* Pb₃GeO₅ (#4): DFT-HSE06 phonon thermal conductivity in the direction of highest conductivity at 300 K from HSE06 Boltzmann transport calculations 0.88 W/m-K
* TlSc3N2 (P63/mmc), temperature: 300: DFT-HSE06 (remark: without scattering by electrons; metallic, and in good metals electrons carry most of the heat; the lattice part leaves out scattering by electrons, so may be too high) phonon thermal conductivity in the direction of highest conductivity at 300 K from HSE06 Boltzmann transport calculations 19.86 W/m-K, κL,avg (300 K, isotopically pure, BTE, HSE06) 16.26 W/m-K, phonon thermal conductivity along a at 300 K from the BTE with HSE06 force constants 19.86 W/m-K, BTE-calculated LTC along the b axis at 300 K using HSE06 19.86 W/m-K, BTE-predicted c-direction phonon thermal conductivity κph at 300 K in HSE06 8.86 W/m-K
* B3 magnesium telluride, temperature: 300: DFT-HSE06 phonon thermal conductivity in the direction of highest conductivity at 300 K from HSE06 Boltzmann transport calculations 17.83 W/m-K, κL,avg (300 K, isotopically pure, BTE, HSE06) 18.78 W/m-K, relative weight of the four-phonon channel in the scattering of phonons that carry heat, from HSE06-based Boltzmann transport at 300 K 19.0 %, phonon MFP at 50% of cumulative κL at 300 K from the HSE06 Boltzmann transport equation 143.4 nm, phonon thermal conductivity along a at 300 K from the BTE with HSE06 force constants 17.83 W/m-K, BTE-calculated LTC along the b axis at 300 K using HSE06 17.83 W/m-K
* CuCdAlTe₃ (#8), temperature: 300: DFT-HSE06 phonon thermal conductivity in the direction of highest conductivity at 300 K from HSE06 Boltzmann transport calculations 5.81 W/m-K, κL,avg (300 K, isotopically pure, BTE, HSE06) 5.22 W/m-K, relative weight of the four-phonon channel in the scattering of phonons that carry heat, from HSE06-based Boltzmann transport at 300 K 16.0 %, phonon MFP at 50% of cumulative κL at 300 K from the HSE06 Boltzmann transport equation 135.0 nm, phonon thermal conductivity along a at 300 K from the BTE with HSE06 force constants 4.76 W/m-K, BTE-calculated LTC along the b axis at 300 K using HSE06 5.81 W/m-K